Simulation summary

defect chalcopyrite ZnGa2Te4 (I-4) by r²SCAN -> D_calc 5.50 g/cm3, energy relative to competing phases -16 meV atom⁻¹, cohesive energy per atom 2.78 eV per atom; vs experiment: density 5.67 g/cm³ (defect chalcopyrite, structure uncertain)
Mg2CdZn2Se5 (Imm2) by derived from AMSET without the carriers' screening of phonons (r2SCAN's bands fitted to HSE06's, with spin-orbit coupling), and from the phonons' Boltzmann equation (r2SCAN+rVV10) -> dimensionless figure of merit at 900 K, optimised over electron concentration, with the phonon thermal conductivity scaled from 300 K 0.189
Nd4Cd3 (R-3, rhombohedral) by r²SCAN -> D_calc 7.41 g/cm3, energy relative to competing phases 38 meV atom⁻¹, DOS at the Fermi level 1.07 per eV per atom
Sc3Te3Se (I4132, cubic) by r²SCAN -> formation energy -1.5 eV per atom
CdSnBi2 (I-42d) by r2SCAN+rVV10 -> formation energy 0.1 eV per atom
Zr3FeN(023) surface (Cmcm, orthorhombic) by r²SCAN -> vacuum work function 3.8 eV
Ca2VO3 (C2/m, monoclinic), temperature: 300 by r2SCAN+U (remark: without scattering by spins) -> largest eigenvalue of κ_lat (r2SCAN+U, phonon BTE, T = 300 K) 22.20 W/(m K), average lattice thermal conductivity of the isotopically pure crystal at room temperature (BTE, r2SCAN+U) 21.07 W/(m K), κL along a at room temperature (BTE, r2SCAN+U) 21.95 W/(m K), lattice contribution to the thermal conductivity along b at room temperature (Peierls–Boltzmann equation, r2SCAN with a Hubbard U correction) 20.33 W/(m K), phonon thermal conductivity in the c direction at room temperature from the BTE with r2SCAN+U force constants 20.68 W/(m K)
RbLiCrO4 (P31c), (0001) surface, no spin by r²SCAN (remark: may be polar) -> surface energy σ 0.4 J/m2
Sr2GeS4 (Ama2, orthorhombic) by r²SCAN -> G 19 GPa, Young's modulus of elasticity 49 GPa
pyrite-type rhodium diselenide(201) surface by r²SCAN -> surface energy σ 0.6 J/m2
La2Ga2Ge3 (C2/m, monoclinic) by r²SCAN -> percentage of the positive CTE contribution offset by negative-Grüneisen modes at room temperature (r2SCAN) 0.00 %, orientationally averaged coefficient of linear thermal expansion αL at room temperature from fully quasiharmonic r²SCAN calculations 14.0 ×10⁻⁶ K⁻¹
Fe5Ir (Cmmm, orthorhombic) by r2SCAN, with independent particles -> optical constant k of the film at 193 nm 1.97, film refractive index at 193 nm 1.14
Ca2HfO4(101) surface (Pbam, orthorhombic) by r²SCAN -> surface energy σ 1.2 J/m2
Ni2Mn3O8 (Pmn21) by derived from displacements and Berry phases for the dielectric response (r2SCAN+U) -> lowest IR-active phonon frequency 64 cm⁻¹
CdIn2Pb3(110) surface (Cmmm, orthorhombic) by r²SCAN -> vacuum work function 3.9 eV
Mo2O3 (molybdenum(III) oxide) (R-3c, rhombohedral) by r²SCAN -> D_calc 7.62 g/cm3, energy relative to competing phases 27 meV atom⁻¹, cohesive energy per atom 5.83 eV per atom, DOS at the Fermi level 0.12 per eV per atom